First-principles data

Crystal; System; Method; Remark; NQCC C_Q for ¹⁷O [MHz]; Electric field gradient asymmetry parameter
amorphous phase of InGaZnO4 (3 K/ps quench); O atom (bonded to 3 In and 1 Zn at 2.02 to 2.35 Å), defect-free, melt-quenched sample 1; DFT (r2SCAN); "such values missed their lab check; a learned potential made the glass"; -1.88; 0.18